First-principles data

Formula & Case & Functional & Remark & Log10 of the reaction probability per collision from the gas (300 °C, if the layer doesn't block it) \\
\hline
dissociation of adsorbed Mo(CH$_{2}$CHCHCH$_{2}$)$_{3}$ into adsorbed Mo(CH$_{2}$CHCHCH$_{2}$)$_{2}$(CH$_{2}$CHCHCH) and H on CH$_{2}$CHCHCH$_{2}$-precovered Mo(110) (1.7 CH$_{2}$CHCHCH$_{2}$ per nm²) & lateral cell area: 1.75 nm² & harmonic transition-state theory on rev-vdW-DF2 & this method missed its lab check on clean surfaces' barriers; any barrier to entering the layer is left out; may be too fast, as any rise to the separated fragments isn't counted & 0.0 \\
the reaction Ru(cymene)(tmm)* → Ru(tmm)* + cymene* on Ru(0001) precovered with 10.1 H per nm² & 1.59 nm² cell, cymene: p-cymene, tmm: trimethylenemethane & harmonic transition-state theory on r2SCAN+rVV10//rev-vdW-DF2 & the same calculation in rev-vdW-DF2 missed its lab check on clean surfaces' barriers; the search may have missed a lower arrangement of the layer; any barrier to entering the layer is left out; DFT didn't follow the whole path; may be too fast, as any rise to the separated fragments isn't counted & 0.0 \\